DFT results

r²SCAN+rVV10 gives BiTl2Ca (space group P4/mmm, No. 123) a shear modulus G of 15 GPa and a Young's modulus (Y) of 41 GPa.

r²SCAN predicts that NbHfN2 (space group P4/mmm, No. 123) has a shear modulus G of 151 GPa and a Young's modulus (Y) of 389 GPa.

r²SCAN+rVV10 predicts that Al8Sb7N (space group F-43m, No. 216) has a shear modulus G of 26 GPa and a Young's modulus (Y) of 68 GPa.

r²SCAN predicts that Cu2BaSb2 (space group P4/nmm, No. 129) has a shear modulus G of 29 GPa and a Young's modulus (Y) of 76 GPa.

r²SCAN+rVV10 gives SiSe (space group Pnma, No. 62) a shear modulus G of 18 GPa and a Young's modulus (Y) of 42 GPa.

r²SCAN gives Cu2Sr5N4 (space group P4/ncc, No. 130) a shear modulus G of 27 GPa and a Young's modulus (Y) of 70 GPa.

r²SCAN+rVV10 predicts that PbAl2Ge2O8 (space group P21/c) has a shear modulus G of 25 GPa and a Young's modulus (Y) of 64 GPa.

r²SCAN gives Cu3Mg2Si (space group P6_3/mmc, No. 194) a shear modulus G of 73 GPa and a Young's modulus (Y) of 180 GPa.

r²SCAN gives Ga7DyLa24O48 (space group Cm, No. 8) a shear modulus G of 45 GPa and a Young's modulus (Y) of 121 GPa.

r²SCAN predicts that FeMn5 (space group C2/m, No. 12) has a shear modulus G of 53 GPa and a Young's modulus (Y) of 132 GPa.

r²SCAN gives Pd6DyLiO8 (space group Pm-3, No. 200) a shear modulus G of 36 GPa and a Young's modulus (Y) of 100 GPa.

r²SCAN gives SnCu2TeSe2 (space group Imm2, No. 44) a shear modulus G of 25 GPa and a Young's modulus (Y) of 65 GPa.